Computed values

formula; case; method; remark; result
an O vacancy with added H near the interface of amorphous HfO2 on amorphous In2O3; 0.0 Å into the amorphous HfO2 from interface 1; r²SCAN; "one site in one model; a lower structure may be missing; the passivant doesn't stay bonded at the defect; includes a wider rearrangement of the stack; its depth differs with its charge; not checked against measurements"; "binding energy of H relative to interstitial H at 5.4 Å into the amorphous HfO2, positive for bound, E_F at the a-In2O3 VBM 0.46 eV; E_B, positive when bound, relative to interstitial H 5.4 Å deep in amorphous HfO2, E_F = E_CBM of amorphous In2O3 0.46 eV"
O dangling bond (backed by three Hf) with added H near the interface of amorphous HfO2 on monolayer MoS2; 2.0 Å deep in a-HfO2, measured from interface 1; HSE06+D3(BJ); "one site in one model; a lower structure may be missing; not checked against measurements"; "binding energy (positive if bound) relative to interstitial H 5.4 Å into the amorphous HfO2 (Fermi level at mid-gap of monolayer MoS2) 0.11 eV; binding energy (positive if bound) relative to interstitial H 5.4 Å into the amorphous HfO2 (Fermi level at the CBM of monolayer MoS2) 0.11 eV"